Simulation summary

| compound | system | functional | remark | result |
|---|---|---|---|---|
| a 2-atom Cu cluster on α-cristobalite SiO2(101) with 2.4 OSiMe3 and 2.4 OH per nm² | lowest form found, unreacted with the surface | GGA-PBEsol | the same calculation in r2SCAN+rVV10 missed its lab check; an atom lies within the surface; may include a change of the surface itself | cluster binding energy per atom vs. separated adatoms on the surface (positive = bound) 1.41 eV; detachment energy of one atom to an isolated adatom 2.82 eV |
| Si3N4 (amorphous, 4.3 NH2 + 4.3 NH per nm²) | Zr atom (bonded to 3 N and 5 C, and to N of the surface) of intact adsorbed ZrCp(NMe2)3, adsorbate coverage of 0.86 per nm² | HSE06 ΔSCF on r2SCAN+rVV10 geometries | its lab check passed, but had no case like this; one small patch, and a learned potential made the glass; the surface is metastable, as it has a lower form; partly dissociated, with a bond stretched by over 18%; its calibration, in a metal, may not carry over; a bond of the surface opens; less sure for a transition metal in a compound | Zr 3d5/2 core-electron binding energy (CEBE) from the adsorbate-free substrate's vacuum level on a scale anchored to one measured line 185.50 eV |
| the gas-phase reaction SnHEt3 → SnHEt2 + Et | - | CCSD(T)//PBE0-D3(BJ) | - | bond dissociation enthalpy, ΔH_298 273.4 kJ mol⁻¹ |
| reaction Ru(acac)3(g) + 3/2 SiH4(g) → Ru(s) + 3/2 SiH3OC(CH3)(CHC(CH3)(O))(g) + 3 C2H4(g) + 3/2 CO2(g) | acac: acetylacetonate | ωB97M-V with measured sublimation enthalpies | this method missed its lab check | enthalpy change of the reaction at 298 K -0.03 eV |
| fluorinated (-111) surface of monoclinic HfO2 with 18.3 F atoms per nm² | ligand transfer F* + BBr3 → Br* + BFBr2, which hands Br to a top Hf atom (originally bonded to 5 F and 3 O), surface unit cell of 1.31 nm² | ωB97M-V//r2SCAN+rVV10 | not checked against measurements; the starting site has a lower form; the surface is metastable, as it has a lower form | adsorption energy before reaction (negative if bound) -0.49 eV; E_rxn for the most stable form of the surface found, isolated reactants to isolated products -0.29 eV |
| scandium–tellurium neutral-atom pair in isolation | most stable electronic state found, E = 0 for the dissociated atoms | scalar-relativistic LDA | not checked against measurements | interatomic potential at 0.25 Å 11108.2 eV; interatomic potential at 0.3 Å 7198.9 eV; interatomic potential at 0.35 Å 4852.0 eV; interatomic potential at 0.4 Å 3404.7 eV; interatomic potential at 0.45 Å 2473.8 eV; interatomic potential at 0.5 Å 1846.8 eV |
| R3m-structured InGaZnO4 with 7.7×10²⁰ Ge atoms per cubic centimeter in place of 6.25% of its In atoms | non-SOC calculation, crystal with distinct Ga and Zn layers, ordered array of charge-neutral dopants, undoped lattice constants from r2SCAN | LAK on r2SCAN geometries | not checked against measurements | E_F − E_C (undoped host with the same number of electrons in jellium) 0.973 eV |
| a-Al2O3 (7.2 OH/nm²) | reaction triazole* → triazole at a full inhibitor layer of 1,2,4-triazole (bound by triazole + OH* → C2H2N3* + H2O; 2.7 per nm²), 1.11 nm² surface unit cell | r2SCAN+rVV10 | this method missed its lab check on layers' densities and losses; one patch of a glass that a learned potential made; the saddle may be that of another motion; the slab has a lower form | kinetic barrier 0.80 eV |
| R3m-structured InGaZnO4 with 7.7×10²⁰ Ti atoms per cubic centimeter in place of 6.25% of its Zn atoms | non-SOC calculation, crystal with distinct Ga and Zn layers, ordered array of charge-neutral dopants, undoped lattice constants from r2SCAN | LAK on r2SCAN geometries | the same calculation in HSE06 missed its lab check | m*_opt (electrons) 0.535 m_0; ħω_p 1.99 eV |
| the reaction SiCl2OCH(CH2N(CH3)2)(CH3)* → SiClOCH(CH2N(CH3)2)(CH3)* + Cl* on Ni/Si-terminated NiSi(111) | - | r2SCAN+rVV10//rev-vdW-DF2 | the same calculation in rev-vdW-DF2 missed its lab check | forward barrier E_a,fwd, referenced to the adsorbed reactant 0.17 eV |
| amorphous InGaZnO4 of low density (4.75 g/cm³) | In atom (with a share of the trapped electrons; neighbours O at 2.15, 2.25, 2.50 and 2.52 Å; nearest metal Zn at 2.70 Å; 2.47 Å from the defect) at an O vacancy holding one H (charge -1; as H on metal; the missing O was bonded to 1 In, 1 Ga and 1 Zn; nearest metals Zn at 1.6 Å, Ga at 2.0 Å, In at 2.5 Å, Ga at 3.2 Å and Zn at 3.7 Å) | LAK ΔSCF on r2SCAN geometries | not checked against measurements; a learned potential made the glass; metals trap two of the electrons, and in HSE06 such forms are almost never as stable as charge +1; without the cell's charged background, about 0.2 eV higher per unit of positive charge | E_B(In 3d) − ⟨E_B(In 3d, defect-free film)⟩ -0.44 eV |
| one extra Ru atom in 7% F fluorosilicate glass (SiOF) | net charge +1, mean of the cells | PBEsol on r2SCAN geometries | not checked against measurements; the glass is a bond-switching model | effective migration barrier over 10 Å, measured from the lowest site 0.61 eV |